Simulation summary

Q: What does r2SCAN+rVV10 give for AlN, layered hexagonal, buckling suppressed by constraint, cation-site dopants Mg (12.5%) and Ti (12.5%) (zero pressure, one Al₃₆Mg₆Ti₆N₄₈ SQS) (remark: not checked against measurements)?
A: The energy relative to the wurtzite phase is 95.9 meV per formula unit.

Task: estimate the DD-PBE0 on HSE06 geometries result for a defect pair of a vacancy on the In sublattice and substitutional Ga on the In site (V_In–Ga_In) in bixbyite diindium trioxide (S = 1/2 center of charge 0 and roughly C1 symmetry, on one In site coordinated by 6 O at 2.19 Å on average and another by 6 O at 2.19 Å on average).
Answer: net spin on all the Ga atoms 0.00 electrons, net spin on all the In atoms 0.00 electrons and net spin on all the O atoms 1.00 electrons

Task: estimate the RPBE//r2SCAN+rVV10 result for the reaction SiH2(g) → SiH2* (addition to dangling bonds; the Si atom bridges the two sites) at neighbouring atoms of two dimers in one row (bare Ge and bare Ge) on clean (001) surface of silicon with 2×1 periodicity (lateral cell area of 2.36 nm²) (remark: not checked against measurements; a state with two lone dangling bonds may have a lower, spin-polarized form; a structure isn't fully relaxed).
Answer: reaction energy (from the separated reactants to the product) -2.25 eV

Task: estimate the r2SCAN+rVV10 result for polar orthorhombic (Pca21) HfO2 with Ta on 12.5% of the cation sites and compensating vacancies on 3.12% of the cation sites (stress-free, one quasi-random Hf27Ta4O64 cell, uniform polarization reversal through the tetragonal structure) (remark: the tetragonal structure is distorted).
Answer: volume per cation site (at the transition state) 33.13 Å³ and calculated band gap (at the transition state) 4.22 eV